First-principles data

Calculations on LiC₁₂ (P6/mmm) with PBE+D3(BJ) yield a density of states within about 0.4 eV of the Fermi level of 0.127 states/eV per atom. Calculations on ordered In₀.₈Ga₀.₂Sb₀.₆As₀.₄ (Cm) with PET-OMat-S (machine-learned potential) yield a formation energy of -0.16 eV/atom. With DFT (PBE), we obtain for Hf substituting for Ti (site 2 of 2) in Ti2CoNiSi2 (Pmn21) (12.5% Hf) a density of states within about 0.4 eV of the Fermi level of 0.705 states/eV per atom. With DFT (PBEsol), we obtain for InGaAl2Se5S (Pm) a mean distance from Se to its 2 nearest neighbours of 2.437 Å and a mean distance from S to its 2 nearest neighbours of 2.382 Å. Calculations on a (001)-oriented orthorhombic perovskite lanthanum indate surface (d_slab = 11.5 Å) with DFT (PBE) yield an electron affinity of 3.42 eV. With HSEsol, we obtain for ordered CuAl₀.₅Ga₀.₅Se₂ (I4̄) a calculated widest gap near the Fermi level of 1.493 eV and a calculated gap between filled and empty levels of 1.493 eV. Measurements on CuAl0.5Ga0.5Se2 (alloy) find a band gap of 2.21 eV (single crystal, 10 K, from A exciton series, wavelength-modulated reflectivity). With PET-OMat-S (machine-learned potential), we obtain for a neutral aluminum monovacancy (V_Al) (site 2 of 4) in Al₄HfZrC₅ (R3m) (pure-element reservoirs, 33-atom supercell) a formation energy of 5.94 eV. Calculations on Pd₂SeO (Fmmm) with DFT (LDA) yield a formation energy of -0.28 eV/atom. With WC, we obtain for a neutral chromium monovacancy (V_Cr) in CrMoN₂ (Pmm2) (pure-element reservoirs, 32-atom supercell) (remark: doubtful: it includes the strain energy of another functional's geometry) a formation energy of 1.02 eV. With DFT (PBE), we obtain for a (100)-oriented Ca₃Hg₂ surface (P4/mbm) (d_slab = 12.6 Å) a work function of 2.99 eV. Calculations on neutral interstitial aluminum (Alᵢ) in ordered AlSb₀.₅P₀.₁As₀.₄ (P1) (pure-element reservoirs, 40-atom supercell) with SevenNet-0 (machine-learned potential) yield a formation energy of 1.47 eV. Calculations on a (112̄0)-oriented ordered In₀.₂Ga₀.₄Al₀.₄Sb surface (R3m) (d_slab = 4.5 Å) with DFT (PBE) yield a surface energy of 0.36 J/m2. With DFT (PBE), we obtain for the (001) surface of AgCuF4 (P21/c) (5.7 Å film) (remark: doubtful: the gap is so narrow that the bands may be crossed or inverted) a calculated smallest direct gap of 0.163 eV. With DFT (PBEsol), we obtain for a neutral Ag vacancy in AgReO4 (I41/a) (48-atom cell, from the pure elements) (remark: doubtful: it includes the strain energy of another functional's geometry) a formation energy of 1.20 eV. With MS2, we obtain for a 2D slab of β-gallium selenide (P6₃/mmc) (2 ML) an electron affinity of 3.77 eV. Experiment gives GaSe (phase not stated) an electron affinity of 3.35 eV. With AM05+U, we obtain for BaSrMnSnO₆ (P3m1) a net magnetic moment of 0.30 μB/atom. Calculations on pyrite copper disulfide with SevenNet-l3i5 (machine-learned potential) yield a formation energy of -0.11 eV/atom. Calculations on VHfZrNbO₈ (I4̄) with PBE0+D3(BJ)-ATM (remark: doubtful: it includes the strain energy of another functional's geometry) yield an energy of mixing from VHf2NbO8 and VZr2NbO8 in the I-4 structure of 0.632 meV/atom. With mBJ, we obtain for ordered Ba₀.₅Sr₀.₅ZrO₃ (I4̄2m) a mean electron effective mass of 0.80 m_e. Calculations on a 2D slab of copper tungsten sulfide (P4̄2m) (4 ML) with PBE+D3(BJ) yield a mean distance to the nearest neighbour of 2.261 Å, a height between the outermost atoms of 17.85 Å and a mean spacing of the layers of 5.080 Å. With SevenNet-l3i5+D3(BJ) (machine-learned potential), we obtain for a neutral germanium monovacancy (V_Ge) in alpha-quartz germanium dioxide (Ge-rich environment, 27 atoms per supercell) a formation energy of 11.52 eV. With WC, we obtain for a (010)-oriented α-tin monosulfide surface (Pnma) (d_slab = 8.1 Å) (remark: doubtful: it includes the strain energy of another functional's geometry) a surface energy of 0.43 J/m2. With DFT (PBEsol), we obtain for tellurium replacing phosphorus (Te_P) in Al₂NP (R3m) (site fraction 1/7) (remark: doubtful: it includes the strain energy of another functional's geometry) a substitution energy of 1.79 eV. With r2SCAN+D3(BJ), we obtain for rock-salt TaC (Fm-3m) a density of states within about 0.2 eV of the Fermi level of 0.296 states/eV per atom and a mean Fermi velocity of 10.06 10⁵ m/s.